| compound | space group | system | method | remark | calculated electronic band gap [eV] |
|---|---|---|---|---|---|
| D019 WCo3 | P63/mmc | -3% uniaxial strain along [0001], other dimensions held | HSE | - | 0.00 |
| SOCl$_{2}$ | #11 | - | DD-RSH-CAM | - | 6.65 |
| CaB$_{2}$SiO$_{6}$ | #148 | - | DD-PBE0 | - | 9.64 |
| AgHS | #39 | - | DFT-LDA | doubtful: it relaxed to a cell whose proportions differ from the given one's by over 8% | 1.72 |
| LiKS | #187 | - | DSH | - | 4.69 |
| AgCu$_{3}$ | #139 | - | HSE | - | 0.00 |
| Ba$_{3}$SiS$_{4}$O | #160 | - | HSE | - | 3.92 |
| AgYTe$_{2}$ | #164 | - | HSE | - | 1.23 |